{"compound": "CaBi", "space_group": "P4/mmm", "method": "BEEF-vdW", "enthalpy of formation [eV per atom]": -0.69}
{"compound": "KScSe2", "space_group": "R3m", "system": "(11-20) surface, 13.8 Å film", "method": "DFT (PBEsol)", "surface energy per unit area [J m⁻²]": 0.53}
{"compound": "B2 TiRu", "system": "arsenic at the titanium position, 1 of 16 replaced", "method": "rev-vdW-DF2", "N(E) within ~0.4 eV of EF [states/eV per atom]": 0.333}
{"compound": "MgMn2Cl6", "space_group": "C2/m", "system": "sheet, 1 monolayer", "method": "r2SCAN+rVV10", "remark": "not the ground state", "mean nearest-neighbour distance [Å]": 2.515, "geometric thickness (center to center of the outermost atoms) [Å]": 2.793, "cell parameter a [Å]": 3.649, "length of lattice vector b [Å]": 18.97}